Simulation summary

Crystal  System  Method  Remark  Result
near-interface H interstitial at Al2O3 on GaN(0001)  5.1 Å into the GaN from interface 2, the N face, (000-1), of GaN against Al2O3, bonded to 1 N at charge +1, bonded to 3 Ga at charge -1, Fermi level at the VBM of GaN, against H2 molecules  HSE06 hybrid DFT  one site in one model; not checked against measurements  formation energy (charge +1) -0.79 eV; formation energy (charge 0) 3.00 eV; formation energy (charge -1) 4.94 eV
CCHCHCHCHCC adsorbed on Ru(10-15)  -  rev-vdW-DF2  this method missed its lab check  formation energy (against CH4(g) and H2(g)) 5.85 eV
H adatom on Mo(110) already carrying 7.1 CO species/nm²  A = 1.12 nm²  rev-vdW-DF2  this method missed its lab check on clean surfaces  formation energy (against H2(g)) -0.54 eV; change in adsorption energy from the clean surface (positive if weaker) 0.17 eV
Ni(CH2CHCH2)(CH2CCH2) on Ni-terminated δ-Ni2Si(100), axes b < a < c  -  RPBE//rev-vdW-DF2  the same calculation in rev-vdW-DF2 missed its lab check  formation energy (against Ni(s), CH4(g) and H2(g)) 6.95 eV
Pt(CH2)(CH3)(ads) on PtSi(011) (b < a < c setting) with outermost Si layer  -  r2SCAN+rVV10//rev-vdW-DF2  the same calculation in rev-vdW-DF2 missed its lab check  formation energy (against Pt(s), CH4(g) and H2(g)) 1.31 eV
N2_i molecule in a-In-Ga-Zn-O at an In:Ga:Zn atomic ratio of 5:1:3  average over void-adjacent sites, EF = EC, referenced to gas-phase N2  HSE06 hybrid DFT  a learned potential made the glass; not checked against measurements; without dispersion  formation energy (charge 0) 1.56 eV
interstitial H atom in the vicinity of the a-HfO2/a-SiO2 interface  z = 4.0 Å into a-HfO2 (z = 0 at interface 2), nearest bonded atoms 1 O at q = +1 and 3 Hf at q = -1, εF = ε_VBM of a-HfO2, μ set by molecular H2  HSE06 hybrid DFT  one site in one model; not checked against measurements  formation energy (charge +1) -3.31 eV
Ti(CH3CH(CH3)O)3(CH3C(CH3)O) adsorbed on Si-terminated C54-TiSi2(111)  -  r2SCAN+rVV10//rev-vdW-DF2  the same calculation in rev-vdW-DF2 missed its lab check  formation energy (against Ti(s), CH4(g), H2O(g) and H2(g)) 4.01 eV
CCC on Ni(111)  -  optB88-vdW//rev-vdW-DF2  the same calculation in rev-vdW-DF2 missed its lab check  formation energy (against CH4(g) and H2(g)) 5.34 eV
CNH2 adsorbed on Si-terminated hexagonal MoSi2(10-11)  -  r2SCAN+rVV10//rev-vdW-DF2  the same calculation in rev-vdW-DF2 missed its lab check  formation energy (against CH4(g), NH3(g) and H2(g)) 1.53 eV
CH3CH adsorbed on Co/Si-terminated CoSi(100)  -  rev-vdW-DF2  this method missed its lab check  formation energy (against CH4(g) and H2(g)) 1.28 eV
O-vacancy defect near the interface of an amorphous Al2O3 film on amorphous InGaZn4O7  5.1 Å from interface 2 in a-Al2O3, coordinated by 3 Al, EF at the a-InGaZn4O7 VBM, chemical potential referenced to O2 molecules  HISS  one site in one model; not checked against measurements  formation energy (charge +1) 2.27 eV; formation energy (charge 0) 6.40 eV
amorphous indium zinc oxide (In:Zn = 2:1 in atomic ratio) with interstitial oxygen  at a site where it rests at charge 0 as a peroxide ion, with O bonded to In at 2.21 Å, In at 2.27 Å, In at 2.27 Å, and O bonded to In at 2.09 Å, In at 2.36 Å, In at 2.64 Å, Fermi level at the conduction band minimum, against ½O2  DD-PBE0  a learned potential made the glass; not checked against measurements, and a related check on crystals missed; one site in one model  formation energy (charge 0) 0.96 eV; formation energy (charge -2) -1.08 eV
AlH(N(CH3)2) surface species on Al-terminated Al3Ti(110)  -  RPBE//rev-vdW-DF2  the same calculation in rev-vdW-DF2 missed its lab check  formation energy (against Al(s), CH4(g), NH3(g) and H2(g)) 1.45 eV
surface-bound NH on silicon-terminated NbSi2(10-12)  -  r2SCAN+rVV10//rev-vdW-DF2  the same calculation in rev-vdW-DF2 missed its lab check; the surface itself rearranges  formation energy (against NH3(g) and H2(g)) -1.01 eV
interstitial H atom in the vicinity of the a-Al2O3/a-SiO2 interface  z = 2.1 Å into a-Al2O3 (z = 0 at interface 1), nearest bonded atoms 1 O at q = +1 and 2 Al at q = -1, εF = ε_VBM of a-Al2O3, μ set by molecular H2  HISS  one site in one model; not checked against measurements  formation energy (charge 0) 2.58 eV